[PET-OMAD-S (machine-learned potential)] PtPdSi2 [Pmn21], (010) face, film thickness 11.1 Å: surface energy = 1.65 J/m2
[DFT (LDA)] Nb2MoN3 [Cmcm], (100) face, film thickness 4.4 Å: surface energy = 3.02 J/m2
[DFT (LDA)] CoB (cobalt monoboride) [Pnma], (001) face, film thickness 7.7 Å: surface energy = 3.82 J/m2
[PET-OMAD-S (machine-learned potential)] L12 AuAg3 [Pm-3m], (111) face, film thickness 9.6 Å: surface energy = 0.99 J/m2
[DFT-PBE] LaRhSi3 [I4mm], (100) face, film thickness 6.4 Å: surface energy = 1.14 J/m2
[DFT (LDA)] antifluorite sodium telluride, (110) face, film thickness 10.2 Å: surface energy = 0.37 J/m2
[DFT-PBEsol] Co2Pd [Immm], (100) face, film thickness 3.9 Å: surface energy = 2.36 J/m2
[DFT-PBEsol] AuGaSeTe [R3m], (11-20) face, film thickness 4.3 Å: surface energy = 0.10 J/m2